Calculations on WAl5 [P6322, no. 182] with r²SCAN yield a formation energy of -0.18 eV/atom.

Calculations on FeCo3Al2 [P4/mmm, no. 123] with LDA yield a total magnetic moment per atom of 0.83 μB/atom.

With CAM-B3LYP, we obtain for Al2SeSBrCl [Pm, no. 6] (superlattice, 2/2 stacking) a k (589 nm) of 0.000.

Calculations on AuAl [P21/m] with HSE06 yield a density of states N(E) averaged over approximately E_F ± 0.4 eV of 0.187 states/eV per atom.